Computed values

Within DFT-PBEsol, Hg2 S1 Se3 Te1 Zn3 (space group Pm, no. 6) is found to have an E_mix (ref. Hg2Zn3Se4Te and Hg2Zn3S4Te, both R3m) of 2.140 meV per atom.